substitutional N at the O site in amorphous InGaZnO4, where the host O atom was bonded to Ga at 1.88 and 1.96 Å, to Zn at 2.08 Å and to In at 2.28 Å by r²SCAN (remark: a learned potential made the glass; not checked against measurements, and a related check on crystals missed; one site in one model) -> transition level above valence band (+1/-1) 0.92 eV
missing oxygen atom in amorphous In-Ga oxide with an In-to-Ga atomic ratio of 1:5, O site coordinated to 4 Ga, mean of 3 sites by HSE06 (remark: a learned potential made the glass; not checked against measurements; the RPA puts such levels lower in energy) -> transition level below conduction band (+2/0) -0.20 eV, transition level below conduction band (+2/0, after any downhill hop at each charge) -0.36 eV, transition level below conduction band (+2/0, with both charges kept at one site) -0.20 eV
polar orthorhombic zirconium dioxide, arsenic interstitial defect by DD-RSH-CAM (remark: the guest may have taken a host atom's site; this charge state isn't settled) -> distance from the As atom to its nearest neighbour, Zr (charge -3) 2.49 Å
non-crystalline In–Ga–Zn oxide with [In]:[Ga]:[Zn] = 1:1:4, Ga atom (bonded to 4 O; 3.51 Å from the defect) at interstitial H (charge +1; as a hydroxyl; nearest metals Zn at 2.3 Å, Ga at 2.4 Å, Ga at 2.7 Å, Zn at 2.8 Å and Zn at 3.2 Å) by r²SCAN (remark: such values missed their lab check; a learned potential made the glass; includes a lasting rearrangement of the glass) -> quadrupole coupling C_Q of ⁷¹Ga -13.6 MHz, field-gradient asymmetry η 0.38
gas-phase reaction RuH2(PF3)4 → RuH2(PF3)3 + PF3 by PBE0-D3(BJ) (remark: this method missed its lab check) -> bond dissociation enthalpy at 298 K 189.8 kJ/mol, reaction entropy at 298 K and 1 bar 171 J/(mol K)
anatase (titanium dioxide), nitrogen substitutional on oxygen next to a nitrogen substitutional on oxygen, energetically preferred configuration in each charge state by r²SCAN (remark: its two charges lie on unlike sites or axes; not checked against measurements) -> transition level above valence band (+4/+2) 1.80 eV, pressure coefficient of the transition level's height above the valence band (+4/+2) -16 meV/GPa, pressure coefficient of the transition level's depth below the conduction band (+4/+2) 13 meV/GPa
a-SiO2 (4.1 OH/nm²), reaction O-H* + AlEt3 → O-AlEt2* + C2H6 (AlEt3 = triethylaluminium) at a full inhibitor layer of (dimethylamino)trimethylsilane (bound by SiMe3(NMe2) + H* → SiC3H9* + C2H7N; 2.8 per nm²), less one molecule per cell,, supercell area of 1.45 nm² by rev-vdW-DF2//r2SCAN+rVV10 (remark: not checked against measurements; one patch of a glass that a learned potential made; the slab has a lower form) -> transition-state energy (relative to the separated reactants) -0.24 eV, activation barrier (from the adsorbed state) 0.65 eV, shift of the transition-state energy by the inhibitor (inhibited less uninhibited surface, each at its best site) 0.64 eV, reaction energy (from the separated reactants to the adsorbed products) -2.64 eV, reaction energy (from the separated reactants to the separated products) -2.34 eV
wurtzite ZnO(0001), hydroxylated at 5.6 bridging OH per nm², with F substituted for 0.9 OH per nm², cell area 1.08 nm² by r2SCAN+rVV10 (remark: the polar slab has an unscreened field) -> number of broken back bonds in the cell 0.0